Simulation summary

When FeMn$_{2}$N$_{8}$Sr$_{8}$ [C2/m, monoclinic] is calculated with r2SCAN meta-GGA (remark: metallic, and in good metals electrons carry most of the heat), the B/G ratio is 1.84, the speed of sound (longitudinal) is 5.01 km s⁻¹, the shear wave velocity is 2.81 km s⁻¹, the Debye sound velocity v$_{D}$ is 3.13 km s⁻¹, the Debye characteristic temperature is 349 K and the minimum lattice thermal conductivity κ$_{min}$ is 0.83 W/mK.
We ran r2SCAN+U+rVV10 on VCdTlBr6 [C2] and found that its V–Br nearest-neighbor distance is 2.54 angstrom, its Cd–Br nearest-neighbor distance is 2.75 angstrom and its Tl–Br nearest-neighbor distance is 3.23 angstrom.